* Zn2SnO4 (P4122) with Al at 1.5×10²¹ cm⁻³ on 6.25% of Zn sites, charge-neutral periodic doping, site bonded to 6 oxygen atoms, cell fixed to the undoped r2SCAN lattice, dopant site symmetry 2, no spin-orbit interaction: HSE06 on r²SCAN geometries (remark: this method missed its lab check) computed change in the band gap (undoped host with as many electrons in jellium) -0.165 eV, rise of the absorption edge (undoped host with as many electrons in jellium) 1.274 eV, optical effective mass (undoped host with as many electrons in jellium) 0.440 m_e, unscreened plasma energy (undoped host with as many electrons in jellium) 2.20 eV
* gas-phase oxygen transfer NbHCp2 + N2O → NbH(O)Cp2 + N2: ωB97X-D3(BJ) Hirshfeld charge on the Nb in the first reactant 0.39 e, N-O distance (reacting bond in the second reactant) 1.18 Å, N-O Mayer bond order (reacting bond in the second reactant) 1.74, Hirshfeld charge on the N at the reaction site in the second reactant 0.22 e
* formation of Zn(C2H5)* and C2H5* from Zn(C2H5)2* on the (111) facet of Ir already carrying 4.8 C2H5* per nm², slab cell with a surface area of 1.03 nm²: harmonic transition-state theory on RPBE//rev-vdW-DF2 (remark: may be too fast, as any rise to the separated fragments isn't counted) log10 of the reaction probability per collision from the gas (300 °C, if the layer doesn't block it) -18.4
* monoclinic hafnium oxide, In atom occupying a Hf lattice site next to a Cu interstitial defect, charge +1, spin 1/2, about C1 symmetry, nucleus: O with 1 Cu at 1.93 Å and 3 Hf at 2.15 to 2.21 Å, 1.93 Å from the atom with the most spin: DD-PBE0 on HSE06 geometries isotropic ¹⁷O hyperfine coupling a -40.0 MHz, axial ¹⁷O hyperfine coupling b (A∥ = a + 2b) -16.2 MHz, quadrupole coupling eQVzz/h of ¹⁷O -3.19 MHz, net spin on the atom (in its Voronoi cell) 0.089 electrons